formula	theory	remark	formation energy when neutral (from black P and solid Sb) [eV]	formation energy when neutral (with Sb from the monolayer itself and the rest from the elements) [eV]
P on Sb's site in free-standing monolayer antimonene (buckled honeycomb)	rev-vdW-DF2	not checked against measurements	0.17	0.37